Compound, Symmetry, Functional, Result
Y3GaSi3, Imm2, r2SCAN, "absorption cross section per particle volume (C_abs/V) for a small sphere immersed in water, 400 to 700 nm 14 μm²/μm³; absorption cross section per particle volume (C_abs/V) for a small sphere immersed in water, 700 to 1350 nm 6.1 μm²/μm³"
GaZnLi2, "F-43m, No. 216", r2SCAN, "ħω_p (intraband, unscreened) 7.39 eV; position of the lowest plasmon resonance 2.29 eV; above-plasmon transparency window width 0.27 eV; plasmonic quality factor −ε_1/ε_2 at 633 nm 3.9; opaque-surface solar absorptance α_sol 27 %; visible light transmission (VLT) through a 10 nm film 83 %"
Au2F, P4/nmm, r2SCAN, volume per atom 15.8 A^3/atom
Fe2Sr2Ge2C, "C2/m, No. 12", r2SCAN, mean Fe spin moment together with the spin it induces in its surroundings 1.87 μB
BePt4Th2Si3, "P-4m2, No. 115", r2SCAN, reflectivity at 450 nm 43 %; reflectivity at 550 nm 43 %; reflectivity at 633 nm 45 %; reflectivity at 650 nm 47 %
CrSr3N4, "Pbca, No. 61", r2SCAN, theoretical E_gap 1.85 eV
FeCa2B10, "Pbam, No. 55", r2SCAN, ΔH_f -0.40 eV/atom
Rh3BaGe6, "Cmcm, No. 63", r2SCAN, absorptive part ε_2 of the interband dielectric function averaged from 800 to 2500 nm 24